Calculated properties

At the HSE06 level, cubic spinel In<sub>2</sub>CdO<sub>4</sub> shows a computed energy gap of 2.54 eV. At the HSE06 level, AlLa<sub>3</sub>O (space group #221) (+1.12% [110]/[001] shear strain) shows a computed energy gap of 0.00 eV.